Simulation summary

Formula & Space group & Case & Theory & IP [eV] \\
\hline
chalcopyrite AgGaSe2 & - & (110) surface & r2SCAN+rVV10 & 5.94 \\
Ra2Ba3Ta4O15 & P-3m1 & (0001) surface & r2SCAN meta-GGA & 4.63 \\
monoclinic LaSbO4 & #15 & (010) surface & r2SCAN meta-GGA & 6.71 \\
monoclinic PbTi2O6 & #12 & (10-1) surface & r2SCAN meta-GGA & 7.28 \\
pyrite-type CdSe2 & #205 & (100) surface & r2SCAN meta-GGA & 5.16 \\
orthorhombic Ag4Bi2O5 & #52 & (101) surface & r2SCAN meta-GGA & 4.85 \\
monoclinic N6S5 & #15 & (11-1) surface & r2SCAN+rVV10 & 6.94 \\
calcite-type ScBO3 & - & (10-14) surface & r2SCAN meta-GGA & 7.10 \\
Y5Re2O12 & C2/m & (11-2) surface & r2SCAN meta-GGA & 3.65 \\
orthorhombic Na2GdCl5 & #62 & (101) surface & r2SCAN meta-GGA & 7.42 \\
monoclinic LaAg(CO3)2 & #15 & (22-1) surface & r2SCAN meta-GGA & 6.08 \\
monoclinic ordered SbTe0.5S2.5 & #11 & (100) surface & r2SCAN+rVV10 & 5.73 \\
famatinite In0.25Ga0.75As & - & (102) surface & r2SCAN meta-GGA & 5.15 \\
monoclinic BaRhF5 & #15 & (10-2) surface & r2SCAN meta-GGA & 5.61 \\
cuspidine-type Gd4Ga2O9 & - & (011) surface & r2SCAN meta-GGA & 5.41 \\
wurtzite-stannite Cu2CdSiSe4 & - & (010) surface & r2SCAN meta-GGA & 5.08 \\
monoclinic SrCd3O4 & #12 & (31-1) surface & r2SCAN meta-GGA & 4.58 \\
orthorhombic Sr2Ge & Pnma & (001) surface & r2SCAN meta-GGA & 2.47 \\
monoclinic Ag2NiGeO4 & #10 & (11-1) surface & r2SCAN+U & 5.47 \\
Tl2CdSiTe4 & I-42m & (110) surface & r2SCAN+rVV10 & 4.58 \\
orthorhombic CdSeO3 & #62 & (001) surface & r2SCAN+rVV10 & 6.91 \\
tetragonal Gd2HgS4 & #122 & (110) surface & r2SCAN meta-GGA & 6.44 \\
rhombohedral ordered BaSe0.5S0.5 & #166 & (10-14) surface & r2SCAN+rVV10 & 4.42 \\
tetragonal Hg2CdZnS4 & #121 & (001) surface & r2SCAN meta-GGA & 5.87 \\
tetragonal CaMn2F6 & #136 & (110) surface & r2SCAN meta-GGA & 5.40 \\
monoclinic Zn3Mo2O9 & #11 & (101) surface & r2SCAN+rVV10 & 6.86 \\
ScTa3N6 & P21/m & (10-2) surface & r2SCAN meta-GGA & 5.33 \\
trigonal Ba6PtTi5O18 & #156 & (11-20) surface & r2SCAN+rVV10 & 5.64 \\
monoclinic Rb2Zn3F8 & #12 & (31-1) surface & r2SCAN+rVV10 & 7.51 \\
Cu2Nb8O21 & C2/m & (010) surface & r2SCAN meta-GGA & 5.81 \\
tetragonal In2TeS4 & #87 & (100) surface & r2SCAN meta-GGA & 6.31 \\
orthorhombic MgSiN2 & #33 & (100) surface & r2SCAN+rVV10 & 4.95 \\